Computed values

DFT-LDA gives β-NiAl a density of electronic states g(E) within roughly 0.4 eV on either side of the Fermi level of 0.406 states/eV per atom.

BEEF-vdW gives tetragonal Ca₂Pd₄Ge₃Si [P4̄m2] a density of electronic states g(E) within roughly 0.4 eV on either side of the Fermi level of 0.467 states/eV per atom.

hybrid DFT (HSE06) gives a neutral C interstitial in Ta6AlGe [Pm-3] (32-atom cell) a density of electronic states g(E) within roughly 0.4 eV on either side of the Fermi level of 0.731 states/eV per atom.

hybrid DFT (HSE06) predicts that substitutional Lu on the Y site (LuY) in trigonal Y₃Rh₂NiIn₃ [P31m] (1/9 substitution) has a density of electronic states g(E) within roughly 0.4 eV on either side of the Fermi level of 0.505 states/eV per atom.

DFT-LDA predicts that tetragonal AgInGa₂ [P4/mmm] has a density of electronic states g(E) within roughly 0.4 eV on either side of the Fermi level of 0.360 states/eV per atom.

TASK predicts that substitutional W on the vanadium site (W_V) in tetragonal MgV₂O₄ [I4₁/amd] (1/8 substitution) has a density of electronic states g(E) within roughly 0.4 eV on either side of the Fermi level of 0.424 states/eV per atom, a spin polarization near E_F of 11.81 %, a total spin magnetic moment of the cell of 3.771 μ_B and a largest atomic spin magnetic moment of 2.249 μ_B.

rVV10 gives Cu substituting for Ta (site 2 of 2) in 4Hb-TaSe2 [P63/mmc] (1 in 12) a density of electronic states g(E) within roughly 0.4 eV on either side of the Fermi level of 0.603 states/eV per atom.

N12 predicts that substitutional Mn on the Cu site (MnCu) in cubic AgCuAl₆ [Fm3̄m] (1/4 substitution) has a density of electronic states g(E) within roughly 0.4 eV on either side of the Fermi level of 0.409 states/eV per atom, a total spin magnetic moment of the cell of 2.423 μ_B and a largest atomic spin magnetic moment of 2.349 μ_B.

DFT (r2SCAN) predicts that Cd substituting for Sn in Pd9Sn2Bi [P4/mmm] (12.5% Cd) has a density of electronic states g(E) within roughly 0.4 eV on either side of the Fermi level of 0.284 states/eV per atom.

r2SCAN+SOC predicts that tetragonal Nb₂In [I4/mmm] has a density of electronic states g(E) within roughly 0.4 eV on either side of the Fermi level of 0.808 states/eV per atom.

HSE12s predicts that Si5C [Cmc21] (remark: doubtful: the average over energy may be far from the value at the Fermi level itself, and can even change the other way) has a density of electronic states g(E) within roughly 0.4 eV on either side of the Fermi level of 0.034 states/eV per atom.

As measured, CoNi (Fm-3m) has an ordered moment of 1.8 μB (for Co, neutron diffraction). r2SCAN+rVV10 predicts that tetragonal CoNi [I4₁/amd] has a density of electronic states g(E) within roughly 0.4 eV on either side of the Fermi level of 0.821 states/eV per atom, a spin polarization near E_F of -67.22 % and a largest atomic spin magnetic moment of 1.963 μ_B.

v2-sregTM gives hexagonal TiMoCN [P6₃mc] a density of electronic states g(E) within roughly 0.4 eV on either side of the Fermi level of 0.550 states/eV per atom, a spin polarization near E_F of 1.67 % and a largest atomic spin magnetic moment of 0.503 μ_B.

SG4 gives tetragonal MgIn₁₂Sn₃ [P4/mmm] a density of electronic states g(E) within roughly 0.4 eV on either side of the Fermi level of 0.453 states/eV per atom.

DFT (PBEsol) predicts that substitutional Sn on the Sb site (SnSb) in hexagonal Zr₅Sb₃As [P6₃/mcm] (1/12 substitution) has a density of electronic states g(E) within roughly 0.4 eV on either side of the Fermi level of 0.538 states/eV per atom.

HISS predicts that PdSe2 [Pa-3] has a density of electronic states g(E) within roughly 0.4 eV on either side of the Fermi level of 0.438 states/eV per atom.

r2SCAN-L predicts that orthorhombic TiMo₃Se₆Te₂ [Imm2] has a density of electronic states g(E) within roughly 0.4 eV on either side of the Fermi level of 0.476 states/eV per atom.

hybrid DFT (HSE06) predicts that a neutral La-on-Zn antisite (LaZn) (site 3 of 3) in tetragonal La₂CuZn₄Al₃ [P4̄m2] (30 atoms/cell) has a density of electronic states g(E) within roughly 0.4 eV on either side of the Fermi level of 0.358 states/eV per atom.

r2SCAN+rVV10 predicts that substitutional As on the Te site (AsTe) (site 2 of 2) in trigonal NbWSe₃Te [P3m1] (1/6 substitution) has a density of electronic states g(E) within roughly 0.4 eV on either side of the Fermi level of 0.543 states/eV per atom.

HSE12 predicts that substitutional Ti on the Mo site (TiMo) in hexagonal Mo₂Ga₂C [P6₃/mmc] (1/16 substitution) has a density of electronic states g(E) within roughly 0.4 eV on either side of the Fermi level of 0.293 states/eV per atom.

HISS gives a neutral Nb-on-Ti antisite (NbTi) (site 2 of 2) in rhombohedral Ti₄NbMo₃C₄ [R3m] (24 atoms/cell) a density of electronic states g(E) within roughly 0.4 eV on either side of the Fermi level of 0.503 states/eV per atom.

DFT-LDA gives Cd substituting for Ag (next to 8 Ca) in Ca6IrAg5 [C2/m] (1 in 15) a density of electronic states g(E) within roughly 0.4 eV on either side of the Fermi level of 0.593 states/eV per atom.

DFT (r2SCAN) predicts that a neutral Pt-on-Co antisite in NbCo4Pt [F-43m] (24-atom cell) has a density of electronic states g(E) within roughly 0.4 eV on either side of the Fermi level of 0.946 states/eV per atom, a spin polarization near E_F of -57.97 %, a total spin magnetic moment of the cell of 24.11 μ_B and a largest atomic spin magnetic moment of 1.853 μ_B.

DFT (PBEsol) gives a neutral Cu-on-Mg antisite (site 1 of 2) in Mg4Pt5Cu [P4/mmm] (40-atom cell) a density of electronic states g(E) within roughly 0.4 eV on either side of the Fermi level of 0.300 states/eV per atom.